In3Al4P4Sb3 [R3m], neutral aluminum vacancy (site 2 of 4), 42 atoms per supercell | DFT (LDA) | D(E) averaged from about 0.4 eV below to about 0.4 eV above EF 0.196 states/eV per atom
Ti3NbMn4 [Pmmm], tungsten dopant on a titanium site (14-fold site), 1 out of 12 | OFR2 | D(E) averaged from about 0.4 eV below to about 0.4 eV above EF 0.954 states/eV per atom